First-principles data

Crystal & Space group & Case & Functional & Remark & Workfunction [eV] \\
\hline
copper disulphide (CuS2) & R-3m & (11-20) slab, slab thickness = 12.7 Å & GGA-PBEsol & - & 5.08 \\
PbTe3(100) & P4/nmm & slab thickness = 8.9 Å & HSE & - & 4.59 \\
WPt3Cu2(110) & P4/mmm & slab thickness = 5.9 Å & MS-PBEl & - & 5.04 \\
Ti2Ge(10-10) & P63/mmc & slab thickness = 11.6 Å & HSE & doubtful & 4.00 \\
Pt2NiCuAl6 & Cm & (010) surface, 4.1 Å film & HSE & - & 4.70 \\
Mg3Y4Bi(11-20) & R-3m & slab thickness = 8.0 Å & HSE & - & 3.64 \\
NiAu2In & - & (100) slab, t_film ≈ 8 Å, surface ∥ parent {110}_tet, Al replacing the outermost In & HSEsol & doubtful & 4.82 \\
Sn2Si3C4Ge(010) & Imm2 & slab thickness = 6.9 Å & GGA-PBEsol & - & 4.84 \\
WMo6(101) & I4/mmm & slab thickness = 9.3 Å & HISS & - & 3.64 \\
ScZrRuAg(110) & P4mm & slab thickness = 6.7 Å & LDA & - & 4.15 \\
Sc4AsSe3(100) & I4/mmm & slab thickness = 5.4 Å & vdW-DF2 & - & 3.72 \\
WIr2Ga & - & (110) slab, thickness ≈ 10 Å, In substituted for the outermost Ga & GGA-PBEsol & - & 4.64 \\
Y3Cu2Zn4 & - & (001) slab, about 8 Å thick, orientation given in the ordered crystal's axes, with scandium in place of the outermost yttrium & HSE12s & - & 3.57 \\
Pd3In(0001) & P63/mmc & slab thickness = 11.3 Å & MS-PBEl & - & 4.65 \\
Au2InSn & - & (11-20) slab, about 8 Å thick, orientation given in the ordered crystal's axes, with aluminum in place of the outermost indium & LDA & - & 4.76 \\
Pt2Pd2Ni5(100) & C2/m & slab thickness = 10.4 Å & GGA-PBEsol & - & 4.85 \\